clean (110) facet of NiAl, ordered monolayer of the alkyne C8H6 (R-C≡CH → RCC* + ½ H2, R = phenyl), grafting density 4.33 molecules/nm², 2 per simulation cell; r²SCAN+rVV10 on rev-vdW-DF2 geometries (remark: this kind of calculation missed its lab check; such changes were mostly too negative); change in work function after coating (Δφ): -1.74 eV
clean (110) facet of RuO2, ordered monolayer of the alcohol C8H18O (R-OH → RO* + H*, R = octyl, H* on a surface anion), grafting density 2.55 molecules/nm², 1 per simulation cell; optB88-vdW on rev-vdW-DF2 geometries (remark: this kind of calculation missed its lab check; r2SCAN+rVV10's magnetism here may be an artefact; such changes were mostly too negative; noisy by about 0.05 eV; without spin, though the layer may be magnetic); change in work function after coating (Δφ): -0.91 eV
clean tetragonal W2N(001) with the β-Mo2N structure, ordered monolayer of the phosphonic acid C18H39O3P (R-PO(OH)2 → RPO3H* + ½ H2, R = octadecyl), grafting density 3.64 molecules/nm², 2 per simulation cell; r²SCAN+rVV10 on rev-vdW-DF2 geometries (remark: this kind of calculation missed its lab check; such changes were mostly too negative); change in work function after coating (Δφ): -1.87 eV
clean (100) facet of TiN, ordered monolayer of the alkyne C12H5F17 (R-C≡CH → RCC* + ½ H2, R = 1H,1H,2H,2H-perfluorodecyl), grafting density 2.8 molecules/nm², 1 per simulation cell; r²SCAN+rVV10 on rev-vdW-DF2 geometries (remark: this kind of calculation missed its lab check; such changes were mostly too negative); change in work function after coating (Δφ): 1.65 eV